Calculated properties

* monoclinic Li2CS2O in Cc: r²SCAN (remark: doubtful: it includes the strain energy of another functional's geometry) alloy formation enthalpy from the C2/c parent compounds Li2CO3 and Li2CS3 45.02 meV/atom